Q: What does r2SCAN meta-GGA give for a carbon-for-nitrogen substitution (C_N) (next to 2 Al and 2 Ga) in monoclinic Al2Ga3N2P3 [Cm, #8] (site fraction 1/6)?
A: The lattice parameter a is 12.02 Å, the cell parameter along the b axis is 3.496 Å, the unit cell dimension c is 8.800 Å, the average nearest-neighbor distance at the 4-coordinate dopant site is 1.987 Å and the ΔV_atom/V_atom is 0.446 %.

Q: What does r2SCAN meta-GGA give for hexagonal CoNbSi [P-62m, #189]?
A: The mean atomic volume is 13.2 A^3/atom.